amorphous Ga-Zn-O with Ga:Zn = 1:1, Ga atom (bonded to 4 O; 3.45 Å from the defect) at an O vacancy holding one H (charge -1; as H on metal; the missing O was bonded to 2 Ga and 1 Zn; nearest metals Ga at 1.2 Å, Ga at 1.8 Å, Zn at 2.1 Å, Ga at 3.4 Å and Ga at 3.7 Å) | DFT-r2SCAN (remark: such values missed their lab check; a learned potential made the glass; metals trap two of the electrons) | ⁷¹Ga C_Q: 12.1 MHz | electric-field-gradient (EFG) asymmetry η: 0.48
amorphous Ga-Zn-O with Ga:Zn = 5:1, Ga atom (with a share of the trapped electrons; neighbours O at 1.84, 1.89 and 2.04 Å; H at 2.20 Å; nearest metal Ga at 2.39 Å; 1.92 Å from the defect) at an O vacancy holding one H (charge -1; as H on metal; the missing O was bonded to 3 Ga; nearest metals Ga at 1.9 Å, Ga at 2.0 Å, Ga at 2.5 Å, Ga at 2.9 Å and Zn at 3.0 Å) | DFT-r2SCAN (remark: such values missed their lab check; a learned potential made the glass; metals trap two of the electrons; includes a lasting rearrangement of the glass) | ⁷¹Ga C_Q: 39.1 MHz | electric-field-gradient (EFG) asymmetry η: 0.61
amorphous Ga-Zn-O with Ga:Zn = 2:1, Ga atom (neighbours O at 1.83, 1.85, 1.87 and 1.88 Å; nearest metal Ga at 2.87 Å; 3.97 Å from the defect) at interstitial H (charge +1; as a hydroxyl; nearest metals Ga at 2.3 Å, Ga at 2.4 Å, Ga at 2.6 Å, Zn at 2.6 Å and Zn at 3.0 Å) | HSE06 on r2SCAN geometries (remark: such values missed their lab check; a learned potential made the glass) | ⁷¹Ga C_Q: -6.8 MHz | electric-field-gradient (EFG) asymmetry η: 0.39
amorphous In-Ga-Zn oxide (In:Ga:Zn = 2:1:2), Ga atom (bonded to 4 O; 3.34 Å from the defect) at an O vacancy holding one H (charge -1; as H on metal; the missing O was bonded to 3 In and 1 Ga; nearest metals Ga at 1.8 Å, In at 2.2 Å, In at 2.4 Å, In at 2.5 Å and Ga at 3.4 Å) | DFT-r2SCAN (remark: such values missed their lab check; a learned potential made the glass; it may ionize in a larger cell; metals trap two of the electrons, and in HSE06 such forms are almost never as stable as charge +1) | ⁷¹Ga C_Q: -18.2 MHz | electric-field-gradient (EFG) asymmetry η: 0.79
amorphous mixed oxide of indium, gallium and zinc in the atomic proportions 1:4:1, Ga atom (bonded to 4 O at 1.83 to 1.90 Å), quenched structure 8, no defects | r2SCAN with semicore states (remark: such values missed their lab check; a learned potential made the glass) | ⁷¹Ga C_Q: 12.9 MHz
amorphous In-Ga oxide (In:Ga = 1:2), Ga atom (with a share of the trapped electrons; neighbours O at 1.84, 1.95 and 2.05 Å; nearest metal Ga at 2.63 Å; 1.49 Å from the defect) at an O vacancy (charge 0; the missing O was bonded to 3 Ga; nearest metals Ga at 1.5 Å, Ga at 1.5 Å, Ga at 2.4 Å, Ga at 3.0 Å and Ga at 3.0 Å) | LAK on r2SCAN geometries (remark: such values missed their lab check; a learned potential made the glass) | ⁷¹Ga C_Q: -33.6 MHz | electric-field-gradient (EFG) asymmetry η: 0.42
amorphous In-Ga-O with In:Ga = 1:5, Ga atom (bonded to 4 O; 3.47 Å from the defect) at an O vacancy (charge 0; the missing O was bonded to 1 In and 2 Ga; nearest metals Ga at 1.4 Å, In at 1.7 Å, Ga at 2.6 Å, Ga at 3.5 Å and Ga at 3.5 Å) | LAK on r2SCAN geometries (remark: such values missed their lab check; a learned potential made the glass; includes a lasting rearrangement of the glass) | ⁷¹Ga C_Q: 11.6 MHz
amorphous InGaZnO4 (cooled at 3 K/ps), Ga atom (bonded to 4 O at 1.82 to 1.88 Å) (the lower in coupling of 2 such), defect-free, quenched sample 6 | LAK on r2SCAN geometries (remark: such values missed their lab check; a learned potential made the glass; the sign means little, as η is near 1) | ⁷¹Ga C_Q: 10.5 MHz
amorphous mixed oxide of indium, gallium and zinc in the atomic proportions 2:3:1, Ga atom (bonded to 4 O; 3.82 Å from the defect) at an O vacancy (charge 0; the missing O was bonded to 2 In and 2 Ga; nearest metals In at 1.9 Å, Ga at 1.9 Å, Ga at 2.4 Å, In at 2.4 Å and In at 3.6 Å) | DFT-r2SCAN (remark: such values missed their lab check; a learned potential made the glass) | ⁷¹Ga C_Q: -12.2 MHz | electric-field-gradient (EFG) asymmetry η: 0.87
amorphous In-Ga-O with In:Ga = 3:1, Ga atom (bonded to 4 O at 1.81 to 1.86 Å) (the 2nd highest in coupling of 3 such), quenched structure 7, no defects | r2SCAN with semicore states (remark: such values missed their lab check; a learned potential made the glass) | ⁷¹Ga C_Q: -11.2 MHz
amorphous Ga2O3, Ga atom (bonded to 4 O; 3.53 Å from the defect) (the higher in coupling of 2 such) at an O vacancy (charge +2; the missing O was bonded to 4 Ga; nearest metals Ga at 2.1 Å, Ga at 2.1 Å, Ga at 2.3 Å, Ga at 2.4 Å and Ga at 3.1 Å) | HSE06 on r2SCAN geometries (remark: such values missed their lab check; a learned potential made the glass) | ⁷¹Ga C_Q: 16.9 MHz
amorphous mixed oxide of indium, gallium and zinc in the atomic proportions 3:2:1, Ga atom (neighbours O at 1.83, 1.88 and 1.89 Å; H at 1.58 Å; nearest metal In at 3.07 Å; 1.58 Å from the defect) at an O vacancy holding two H (charge 0; as two H on metals; the missing O was bonded to 2 In and 2 Ga; nearest metals Ga at 1.6 Å, Ga at 1.9 Å, In at 2.9 Å, In at 3.4 Å and In at 3.5 Å) | DFT-r2SCAN (remark: such values missed their lab check; a learned potential made the glass; includes a lasting rearrangement of the glass) | ⁷¹Ga C_Q: 17.5 MHz | electric-field-gradient (EFG) asymmetry η: 0.66
amorphous In-Ga-O with In:Ga = 1:1, Ga atom (bonded to 5 O at 1.88 to 1.98 Å), quenched structure 7, no defects | LAK on r2SCAN geometries (remark: such values missed their lab check; a learned potential made the glass) | ⁷¹Ga C_Q: 8.3 MHz
amorphous In-Ga-Zn oxide (In:Ga:Zn = 1:3:2), Ga atom (neighbours O at 1.81, 1.85, 1.87 and 1.88 Å; nearest metal Ga at 2.79 Å; 3.96 Å from the defect) at an O vacancy (charge +2; the missing O was bonded to 1 In and 2 Ga; nearest metals In at 2.2 Å, Ga at 2.4 Å, Ga at 2.8 Å, Ga at 2.9 Å and Zn at 3.0 Å) | LAK on r2SCAN geometries (remark: such values missed their lab check; a learned potential made the glass) | ⁷¹Ga C_Q: -22.6 MHz | electric-field-gradient (EFG) asymmetry η: 0.26